Task: estimate the DFT-PBEsol result for Co (P6_3/mmc) (uniaxial strain ⊥ (0001), zero transverse strain).
Answer: magnetic moment per 2-atom cell at 0% tensile strain 3.14 μB, magnetic moment per 2-atom cell at 1.2% tensile strain 3.17 μB, magnetic moment per 2-atom cell at 3% tensile strain 3.2 μB, magnetic moment per 2-atom cell at 6% tensile strain 3.27 μB and magnetic moment per 2-atom cell at 9% tensile strain 3.32 μB